First-principles data

* SnGe3 (C2), (100) surface, 16.7 Å film, hydrogen-capped: PET-MAD-S 1.6 (machine-learned potential) excess energy per unit surface area vs. the bulk and free H<sub>2</sub> molecules 0.467 J m-2
* ordered Si<sub>0.5</sub>Sn<sub>0.5</sub> (001) (Fmmm, no. 69), hydrogen-terminated film, 11.0 Å thick: DFT-r2SCAN excess energy per unit surface area vs. the bulk and free H<sub>2</sub> molecules 0.818 J m-2
* Ge5Si (P21/m), (001) surface, 9.7 Å film, hydrogen-capped: optB88-vdW (remark: doubtful: it includes the strain energy of another functional's geometry) excess energy per unit surface area vs. the bulk and free H<sub>2</sub> molecules 0.325 J m-2
* SnGe2 (Imma), (110) surface, 9.9 Å film, hydrogen-capped: DFT (LDA) (remark: doubtful: it includes the strain energy of another functional's geometry) excess energy per unit surface area vs. the bulk and free H<sub>2</sub> molecules 0.333 J m-2